DFT results

With r²SCAN, we obtain for Mg incorporated on the Hf sublattice adjacent to Mg incorporated on the Hf sublattice (Mg_Hf–Mg_Hf) in m-hafnium oxide (in the q = -2 charge state) (remark: such values missed their lab check, which had only other elements) an initial-state Hf 4f core-level shift ΔEB with respect to the perfect crystal for the atom at 4.0 Å from the defect centre of -0.50 eV and an initial-state Hf 4f core-level shift ΔEB with respect to the perfect crystal for the atom at 4.4 Å from the defect centre of -0.42 eV.